Ba3Pt4Sn4 (I-42m), Ca substituting for Ba, 1 in 9 by GGA-PBEsol -> ΔE_sub 0.16 eV
niobium(IV) selenide (P6_3/mmc), Nb-site Ir (site 2 of 2), on 1 of 12 sublattice sites by optB86b-vdW (remark: doubtful: it includes the strain energy of another functional's geometry) -> ΔE_sub 1.95 eV
La2Ir4InGa3 (P-4m2), In-site Pb, on 1 of 4 sublattice sites by r²SCAN -> ΔE_sub 0.79 eV
Pd5AgSi (P4/mmm), Ag-site Cd, on 1 of 4 sublattice sites by HSE06 -> ΔE_sub -1.16 eV
Ga3AlP4 (I-42m), Sn substituting for P, 1 in 16 by LDA (remark: doubtful: it includes the strain energy of another functional's geometry) -> ΔE_sub 2.17 eV
CuAuSn (I4/mmm), Cu-site Pd, on 1 of 10 sublattice sites by r²SCAN -> ΔE_sub -0.69 eV
In6Al2N5P3 (P1), Al-site Co (next to 1 N), on 1 of 4 sublattice sites by GGA-PBEsol (remark: doubtful: it relaxed to a cell whose proportions differ from the given one's by over 8%) -> ΔE_sub 1.84 eV
Ba2CaAl2P4 (P-1), Sc substituting for Ca, 1 in 4 by WC (remark: doubtful: it includes the strain energy of another functional's geometry) -> ΔE_sub -0.04 eV